Computed values

rev-vdW-DF2 run on SiIOCH(CH2N(CH3)2)(CH3) adsorbed on Ni/Si-terminated NiSi(111) finished: shortest bond from adsorbate N to surface Si = 2.11 Å, shortest bond from adsorbate Si to surface Si = 2.36 Å, shortest bond from adsorbate Si to surface Ni = 2.37 Å, longest C-C bond length within the adsorbate = 1.54 Å, longest C-N bond length within the adsorbate = 1.52 Å, C-O bond length within the adsorbate = 1.43 Å
r²SCAN+rVV10 run on SiH2(NHtBu)2 adsorbed on bare CoSi2(111), ending in a Si-Co-Si trilayer, molecular adsorbate, areal density 0.91 nm⁻² (remark: at best metastable, as a reacted form is lower in r2SCAN+rVV10) finished: shortest bond from adsorbate N to surface Si = 2.11 Å, largest change in Si-N bond length on adsorption = 0.119 Å, largest change in C-N bond length on adsorption = 0.077 Å, largest change in N-H bond length on adsorption = 0.016 Å
rev-vdW-DF2 run on adsorbed CH3CHNCH3 on the Si-terminated (011) surface of MnP-type RhSi (axis convention b < a < c) finished: shortest bond from adsorbate N to surface Si = 1.91 Å, C-C bond length within the adsorbate = 1.48 Å, longest C-N bond length within the adsorbate = 1.47 Å
r²SCAN+rVV10 run on EtNH2 adsorbed on bare Si(100), with buckled dimers (p(2×2)), coverage 0.85 per nm², intact finished: shortest bond from adsorbate N to surface Si = 1.93 Å, largest change in C-N bond length on adsorption = 0.029 Å
r²SCAN+rVV10 run on atomic N adsorbed on amorphous SiO2 with 4.1 F per nm², adsorbate loading of 0.69 per nm² (remark: distant slab atoms move, so it may depend on the cell's size; one small patch, and a learned potential made the glass; the surface is metastable, as it has a lower form; a bond of the surface opens) finished: shortest bond from adsorbate N to surface Si = 1.77 Å, shortest bond from adsorbate N to surface O = 1.38 Å
rev-vdW-DF2 run on atomic N adsorbed on Si-terminated hexagonal MoSi2(10-11) finished: shortest bond from adsorbate N to surface Si = 1.77 Å, shortest bond from adsorbate N to surface Mo = 2.11 Å
rev-vdW-DF2 run on NH adsorbed on Si-terminated NiSi2(111) finished: shortest bond from adsorbate N to surface Si = 1.89 Å, shortest bond from adsorbate N to surface Ni = 2.08 Å, N-H bond length within the adsorbate = 1.03 Å